| compound | space group | case | method | remark | result |
|---|---|---|---|---|---|
| GeSi2O6 | C2, no. 5 | +1% [010] uniaxial strain | HSE06@PBE | - | theoretical smallest direct gap 6.684 eV |
| CuCr4VS8 | F-43m | -1.5% biaxial strain in the (001) plane | DFT-PBE | not the ground state | volume 17.4 Å³ per atom |
| Fe3PbSn | R-3m | +3.6% shear strain between [0001] and [1-100] | DFT-PBE | - | density of states within about 0.2 eV of the Fermi level 0.575 states/eV per atom; spin polarisation near the Fermi level -3.32 %; largest spin moment on one atom 2.247 μB; energy relative to the unstrained cell 3.171 meV/atom; shear stress 1.612 GPa |
| CoFePdNi5 | P4/mmm, no. 123 | - | DFT-PBE | - | volume 11.7 Å³ per atom |
| Ag2GaVTe4 | I-4, no. 82 | - | PET-OMat-S (machine-learned potential) | - | energy of formation -0.17 eV per atom |
| ordered Cu2Sb0.5As0.5 | P4mm, no. 99 | - | PET-OMAD-S (machine-learned potential) | - | elastic constant C44 23.99 GPa |
| IrCoAl2 | Fm-3m, no. 225 | -1% [111] uniaxial strain | DFT-PBEsol | - | lattice constant a 5.838 Å; density 10.19 g/cm³; mean distance to the nearest neighbour 2.504 Å; shortest distance from Al to its first shell of neighbours 2.501 Å; longest distance from Al to its first shell of neighbours 2.537 Å; mean transverse strain 0.240 % |
| Pb2Sn4S3Se3 | Pm, no. 6 | -1% [001] uniaxial strain | rSCAN | - | theoretical band gap 0.64 eV |
| Pb3Si5 | Pmm2, no. 25 | -1% [100] uniaxial strain | DFT (r2SCAN) | - | lattice constant a 4.018 Å; lattice constant b 4.246 Å; lattice constant c 12.55 Å; density 5.908 g/cm³; mean distance to the nearest neighbour 2.497 Å; shortest distance from Si to its first shell of neighbours 2.384 Å |
| Sn2Pt2S7Se | Cm, no. 8 | +1.5% [100] uniaxial strain | PBE+D3(BJ) | - | hole mass (harmonic mean over directions) 0.623 m_e; energy relative to the unstrained cell 0.269 meV/atom; uniaxial stress, positive in tension 0.327 GPa |
| W3ReFe8 | P3m1, no. 156 | - | DFT-PBE | doubtful | density 13.54 g/cm³; mean distance to the nearest neighbour 2.438 Å; lattice constant a 4.654 Å; lattice constant c 7.746 Å; mean distance from the Re site to its 16 nearest neighbours 2.770 Å |
| Ag2BaMgP2O8 | P-3m1, no. 164 | - | DFT-PBEsol | without LO-TO splitting | top optical phonon 1062 cm⁻¹ |